Computed values

crystal, symmetry, method, calculated electronic band gap [eV]
NiZr2O5, "Cmmm, no. 65", r2SCAN+U, 2.46
Ca3RuO5, "P212121, no. 19", r2SCAN, 0.42
KFeSe2, C2/c, r2SCAN, 1.04
V6FeSn, Pm-3, r2SCAN, 0.00
NaSrAs, "P4/nmm, no. 129", HSE06, 1.39
ScS2, Pnma, r2SCAN+rVV10, 1.64
Cu3Pt2AlIr6S16, "I-42m, no. 121", HSE06, 1.51
YCoGe2, "Cmcm, no. 63", r2SCAN, 0.00
Y2MoO5(O2), P21/c, r2SCAN+rVV10, 2.45
GeTaO4, "Cc, no. 9", r2SCAN, 2.65
Y4MnN5, Pmmm, r2SCAN, 0.00
Y2MnBBi, "P2/c, no. 13", r2SCAN+rVV10, 0.00
Zr2SiN4, "Fd-3m, no. 227", HSE06, 0.00
Ba2Ru2ZnSb4, "Cmcm, no. 63", r2SCAN, 0.00
ScCuSn, "F-43m, no. 216", HSE06, 0.00
NaSnTe, "P-3m1, no. 164", HSE06 with spin-orbit coupling, 0.24